Computed values

formula & symmetry & method & cohesive energy correction ΔE_coh from AFQMC [eV per atom] \\
\hline
AlGeO3 & P-31m & AFQMC on cohesion (against r²SCAN) & 0.03 \\
IK₂O₆Sc & No. 225 & AFQMC on cohesion (against r²SCAN) & -0.01 \\
NO₅ScY₂Zr & No. 1 & AFQMC on cohesion (against r²SCAN) & 0.07 \\
AlAsBeTe & No. 31 & AFQMC on cohesion (against r²SCAN+rVV10) & -0.13 \\
monoclinic GaAlO3 & C2/m & AFQMC on cohesion (against r²SCAN) & 0.00 \\
Al₂CuN₄P & No. 31 & AFQMC on cohesion (against r²SCAN) & 0.03 \\
double perovskite Ba₂CaMoO₆ & - & AFQMC on cohesion (against r²SCAN) & -0.04 \\
N₇NbSi₄ & No. 216 & AFQMC on cohesion (against r²SCAN) & 0.09 \\